Calculated properties

A tantalum–chlorine defect pair (Ta_{Zr}–Cl_{O}) in monoclinic O2Zr (in its lowest form at each charge) was studied in hybrid DFT (HSE06) (remark: the supercell may bias an open shell's anisotropy; not checked against measurements), where its lowest principal value of the elastic dipole (positive if it expands the crystal) (charge +1, Fermi level at the valence band top) equals -2.9 eV, its middle principal value of the elastic dipole (positive if it expands the crystal) (charge +1, Fermi level at the valence band top) equals 2.0 eV and its highest principal value of the elastic dipole (positive if it expands the crystal) (charge +1, Fermi level at the valence band top) equals 18.0 eV. interstitial C near the interface of SiO2 on 4H-SiC(1-100) (6.2 Å into the 4H-SiC from interface 2, bonded to 1 C + 2 Si at charge +2, bonded to 4 Si at charge -2) was studied in hybrid DFT (HSE06) (remark: one site in one model; the defect moves or rebonds away from this site; its depth differs with its charge; this method missed its lab check), where its transition level above valence band of 4H-SiC (-1/-2) equals 2.92 eV, its transition level below conduction band of 4H-SiC (-1/-2) equals 0.22 eV, its transition level above valence band of amorphous SiO2 (-1/-2) equals 5.40 eV and its transition level below conduction band of amorphous SiO2 (-1/-2) equals 2.07 eV. diffusion of the interstitial N along the Σ11 (113)[1-10] symmetric tilt grain boundary in L12 Al3Sc was studied in RPBE (remark: not checked against measurements), where its segregation energy from the same defect in bulk Al3Sc (negative if bound) equals -0.57 eV. Within r2SCAN on HSE06 geometries, In on Hf's site in HfO2 (Pca21) (charge -2, spin 1/2, about C1 symmetry, nucleus: O with 3 Hf at 2.08 to 2.17 Å, 2.53 Å from the atom with the most spin) (remark: this charge is never the stable one; the electron may be partly the host's own) is found to have a net spin on the atom (in its Voronoi cell) of 0.054 electrons. HfO2:(Sc,P) in the polar Pca2₁ phase, on 3.12% and 3.12% of cation sites respectively (stress-free, one quasi-random Hf30ScPO64 cell, uniform polarization reversal with the polar and spacer layers swapping roles) was studied in r2SCAN+rVV10 (remark: another path to the same state is lower), where its volume per cation site (at the transition state) equals 35.53 Å³ and its calculated band gap (at the transition state) equals 4.9 eV. Within harmonic transition-state theory on RPBE//rev-vdW-DF2, the reaction AlH(CH3)2* → Al(CH3)2* + H* on Al-terminated Al3Ti(110) precovered with 15.0 F per nm² (1.4 nm² cell) (remark: the surface itself rearranges; an adsorbed state may be short-lived; the layer has a lower arrangement that the search missed; the saddle has no imaginary mode on a rigid slab; may include a further rebuilding of the surface) is found to have a log10 of the forward rate constant in s⁻¹ (200 °C) of 10.9, a log10 of the forward rate constant in s⁻¹ (300 °C) of 11.2 and a log10 of the forward rate constant in s⁻¹ (400 °C) of 11.4. Within DFT (r2SCAN), a Zn atom (bonded to 4 O at 1.94 to 2.01 Å) (the lower in coupling of 2 such) in amorphous In-Zn oxide (In:Zn = 1:5) (defect-free, quenched sample 6) (remark: such values missed their lab check; a learned potential made the glass; the sign means little, as η is near 1) is found to have a quadrupole coupling C_Q of ⁶⁷Zn of -12.3 MHz and a field-gradient asymmetry η of 0.97. Within HSE06 ΔSCF on r2SCAN+rVV10 geometries, a surface Zn atom (bonded to 3 O; 1.5 Å below the adsorbate-free surface's top heavy atom) beside intact adsorbed Si2H6 on ZnO(0001) (wurtzite, hydroxylated, 5.6 bridging OH/nm²) (coverage 0.92 per nm²) (remark: its lab check passed, but had no case like this; the slab has an unscreened polarization field; the slab's own field lowers the top's lines by roughly 0.2 eV against the substrate's; its calibration, in a metal, may not carry over; at best metastable, as a reacted form is lower; a bond of the surface opens) is found to have a core-level Zn 2p3/2 binding energy (from the vacuum level of the adsorbate-free surface, calibrated to one measured line) of 1024.59 eV. Within HSE06 on r2SCAN geometries, Te_Sb at the Sb core of the 30° Shockley partial dislocation in GaSb (F-43m, no. 216) (Burgers vector 1/6⟨112⟩, line along ⟨110⟩, glide plane (111), core structure: glide set, with its core atoms paired along the line, one defect per 17.3 Å of line) (remark: not checked against measurements; includes the potential of a charged line, which depends on the cell; an electronic state is unsure) is found to have a transition level above the bulk valence band (+1/-1, at the core) of 0.19 eV. A Ga atom (bonded to 4 O; 3.58 Å from the defect) at an O vacancy holding one H (charge +1; as H on metal; the missing O was bonded to 2 Ga and 1 Zn; nearest metals Zn at 1.9 Å, Ga at 2.0 Å, Ga at 3.1 Å, Zn at 3.3 Å and Zn at 3.5 Å) in gallium zinc oxide (amorphous, 1 Ga per 1 Zn) was studied in LAK on r2SCAN geometries (remark: such values missed their lab check; a learned potential made the glass), where its quadrupole coupling C_Q of ⁷¹Ga equals 18.9 MHz. An In atom (bonded to 5 O; 2.93 Å from the defect) at an O vacancy holding one H (charge +1; as H on metal; the missing O was bonded to 4 In; nearest metals In at 2.0 Å, In at 2.4 Å, In at 2.4 Å, In at 2.9 Å and In at 3.4 Å) in amorphous In-Zn oxide (In:Zn = 5:1) was studied in LAK on r2SCAN geometries (remark: such values missed their lab check, which had only other elements; a learned potential made the glass), where its quadrupole coupling C_Q of ¹¹⁵In equals -326 MHz. an isolated Ni adatom at the A-type step (square microfacet) of Au(111) was studied in transition-state theory on r2SCAN+rVV10 (remark: this method missed its lab check on barriers), where its rate per path of hopping on the terrace (25 °C) equals 4.2e+09 s⁻¹, its rate per path of hopping on the terrace (100 °C) equals 1.4e+10 s⁻¹ and its rate per path of hopping on the terrace (250 °C) equals 5.6e+10 s⁻¹. Within binary-encounter-Bethe (BEB) theory on G0W0 levels//ωB97X-D3(BJ), gaseous MoO2Cl(NEt2) (name: chloro(diethylamido)dioxomolybdenum) (remark: not checked against measurements) is found to have a total electron-impact ionization cross section at 70 eV of 24.1 Å², a total electron-impact ionization cross section at 100 eV of 23.8 Å², a total electron-impact ionization cross section at 200 eV of 19.4 Å², a total electron-impact ionization cross section at 500 eV of 11.6 Å² and a total electron-impact ionization cross section at 1000 eV of 7.05 Å². Within ωB97M-V//ωB97X-D3(BJ), gaseous NbCl5(NCMe) (name: (acetonitrile)pentachloroniobium) (remark: not checked against measurements; the ion may have a lower form) is found to have an adiabatic electron affinity (the anion is in loosely held pieces) of 3.10 eV. A sulfur–carbon defect pair (S_{O}–C_{O}) in β-Ga2O3 (in its lowest form at each charge) was studied in DFT (r2SCAN) (remark: not checked against measurements), where its lowest principal value of the elastic dipole (positive if it expands the crystal) (charge 0) equals 7.9 eV, its middle principal value of the elastic dipole (positive if it expands the crystal) (charge 0) equals 19.6 eV and its highest principal value of the elastic dipole (positive if it expands the crystal) (charge 0) equals 23.7 eV. Ni at the Σ3 (111)[1-10] symmetric tilt grain boundary (coherent twin) in fcc Al (1.21 solute atoms per nm²) was studied in DFT (PBEsol) (remark: the same calculation in r2SCAN missed its lab check; the solute's site lies off the boundary plane), where its segregation energy from its most stable site in bulk Al (negative if bound) (most stable site) equals -0.01 eV. Within rev-vdW-DF2, a PtSe2/CuBiP2S6 heterostructure (monolayer on polar monolayer) (√3×√3 on 1×1 cells, rotated by 30°, the polar layer strained to fit, the polar layer's dipole away from PtSe2, which lies on its side without the Cu) (remark: not checked against measurements; sensitive to the choice of valence shells) is found to have an interlayer binding energy of 17.05 meV/Å² and an interlayer spacing between the facing atomic planes of 3.050 Å. Within HSE06-D3(BJ)//r2SCAN+rVV10 with a CCSD(T) cluster correction, the etch step (*C)2(*CF)CF + F(g) → (*C)(*CF)CF2 + *C• (F• breaking the C-C back bond) on dimerized diamond(100)-(2×1) surface with a full monolayer of F, one per dimer atom (1.01 nm² cell) (remark: not checked against measurements) is found to have an adsorption energy before reaction (negative if bound) of -0.01 eV and a reaction energy (from the separated reactants to the product) of 2.10 eV. The band of the O-H stretch of weakly hydrogen-bonded OH bonded to Hf and Si (one mode per cell) at the reacting site after the step O-HfBr3* + H2S → O-HfBr2(SH)* + HBr (earlier: HfBr4 binds at O-H and loses Br as HBr) on (101) surface of α-cristobalite SiO2 with 4.9 Q³ silanols/nm² (1.6 nm² cell) was studied in HSE06-D3(BJ) (remark: such values missed their lab check in r2SCAN+rVV10; the product may have lower forms), where its harmonic wavenumber equals 3694 cm-1. Cl trapped at a vacancy of Ni in Ni3Si (Pm-3m) (Cl next to 4 Ni and 4 Si, including the vacancy's formation, Cl taken from HCl with release of H2, removed Ni referred to the pure element) was studied in PBEsol on rescaled r2SCAN geometries (remark: not checked against measurements), where its solution energy (without zero-point energy) equals 4.58 eV and its solution energy (with zero-point energy from r2SCAN) equals 4.59 eV. the reaction Pt(CH2CHCH2)* → Pt(CH2CCH2)* + H* on Pt(111) was studied in r2SCAN+rVV10//rev-vdW-DF2 (remark: this method puts whole depositions too far uphill), where its reaction energy (each species adsorbed separately) equals 0.17 eV. Within PBEsol on r2SCAN+rVV10 geometries, a RuAl(110)/FE-Hf0.5Zr0.5O2(001) (Pca2_1)/RuAl(110) junction at zero bias (short circuit) (8 cation planes thick, ordered alloy, CsCl-type RuAl strained to fit the film, abrupt single-domain model, polarization counted from cubic fluorite, with 1 O added for each outermost cation at its top interface, at the top electrode) (remark: the same calculation in r2SCAN+rVV10 missed its lab check; an electrode reconstructed; includes any change in the interface's bonding) is found to have a change in the electron barrier on polarization switching (pointing away from the electrode minus toward it) of 0.10 eV. Within r2SCAN+rVV10, the etch step (*N)Si(OH)3 + H2O(g) + H2O(g) → *NH + H2O(g) + Si(OH)4(g) (H2O breaking the last Si-N back bond, with a second H2O as the proton's relay; once the site has reacted with 2 H2O) on NH2/NH-terminated a-Si3N4 (4.3 NH2 nm⁻², 4.3 NH nm⁻²) (at the Si that starts bonded to O at 1.62, O at 1.64, O at 1.64 and N at 1.75 Å, whose 1.75 Å bond breaks, 1.16 nm² cell) (remark: one patch of a glass that a learned potential made; one site of one small amorphous model; the surface is metastable, as it has a lower form) is found to have a highest occupied level of the slab (before the step, relative to vacuum) of -5.31 eV and a lowest unoccupied level of the slab (before the step, relative to vacuum) of -1.26 eV. the aqueous cleavage of the Ti-N bond of Ti(OOH)(OH)2-NHTi(OH)3 (a cluster model of titanium nitride in peroxide) by OH⁻ (3 further explicit waters, etchant at 1 mol/L, hydrolysis) was studied in r2SCAN-D4/SMD//B3LYP-D4 (remark: this method missed its lab check; the metal has fewer neighbors than in many solids, so may react far more easily than its film; the metal may hold too few waters; ωB97M-V's barriers on metals are below measured ones; forms with a further bridge, which can be much lower, were left out), where its Gibbs energy barrier at 25 °C (largest rise from the reactants or any minimum reached first) equals 13.9 kJ/mol and its log10 of the Eyring rate per bond in s⁻¹ (25 °C, 1 mol/L of etchant) equals 10.4. Within r2SCAN on r2SCAN+rVV10 geometries, the reaction Si-Si + H2 → Si-H + H-Si of one molecule with one Si-Si bond in a-SiOₓ (x = 1.5, Si44O66 model) (lowest found in a search over such bonds) (remark: the same calculation in r2SCAN+rVV10 missed its lab check on reaction energies; the glass is a bond-switching model) is found to have a reaction energy (from the free gas and the empty glass, negative if favourable) of -0.71 eV. Within PBEsol on r2SCAN geometries, Cd solute in CZr (Fm-3m, no. 225) (rich limits set by the pure elements or spontaneous vacancies, ignoring other compounds) (remark: not checked against measurements) is found to have an equilibrium activation energy of diffusion as an interstitial, from its most stable site (Zr-rich) of 6.98 eV and an equilibrium activation energy of diffusion as an interstitial, from its most stable site (C-rich) of 6.01 eV. Within DFT (r2SCAN), Mn occupying the Co site at the Σ9 (221)[1-10] symmetric tilt grain boundary of fluorite-type CoSi2 (one solute atom per 1.27 nm²) (remark: not checked against measurements; a lower, rearranged form isn't counted) is found to have a segregation energy from a substitutional site in bulk CoSi2 (negative if bound) (most stable site) of -0.58 eV. Within DFT (r2SCAN), a vacancy–nitrogen defect pair (V_{O}–N_{O}) in HfO4Si (I4_1/amd, no. 141) (in the lowest form on its migration path) (remark: a rival form or path lies close; not checked against measurements) is found to have a lowest principal value of the elastic dipole (positive if it expands the crystal) (charge -1, Fermi level at the valence band top) of -3.5 eV, a middle principal value of the elastic dipole (positive if it expands the crystal) (charge -1, Fermi level at the valence band top) of 0.2 eV and a highest principal value of the elastic dipole (positive if it expands the crystal) (charge -1, Fermi level at the valence band top) of 0.5 eV. Within rev-vdW-DF2, an ordered monolayer of the phosphonic acid C4H11O3P (R-PO(OH)2 → RPO3H* + H*, R = butyl, H* on a surface anion) on bare AlN(10-10) (3.24 molecules per nm², 1 per cell) (remark: this kind of calculation missed its lab check; such changes were mostly too negative; protons moved, so the layer isn't quite the equation's product) is found to have a change in work function on coating (the step in the vacuum level, with no band bending) of 0.69 eV. The reaction Si-Si + HBr → Si-Br + H-Si of one molecule with one Si-Si bond in hydrogenated amorphous silicon, with 10% H (modelled as H12Si108) (at one 2.43 Å bond picked for a low product, with the attacked Si bonded to 4 Si, and the leaving Si to 4 Si at angles of 62°, 91° and 119° to the bond, before the molecule comes) was studied in r2SCAN+rVV10 (remark: a learned potential made the glass), where its Bader charge of the attacked Si equals -0.12 e and its Bader charge of the leaving Si equals -0.11 e. Within rev-vdW-DF2, CH2CCHC on θ-CuAl2(101), Al/Cu termination is found to have a net Bader charge on the adsorbate of -2.61 e, a work function change on adsorption (one adsorbate per 1.41 nm²) of -0.21 eV and a highest harmonic wavenumber of the adsorbate of 3088 cm-1. Interstitial Fe in luzonite Ga3AlAs4 (P-43m) (an ordered alloy) was studied in r2SCAN with HSE06 band edges (remark: a lower state may be missing; such peaks were too low in GaN), where its emission peak if radiative (hole capture at charge 0) equals 0.92 eV.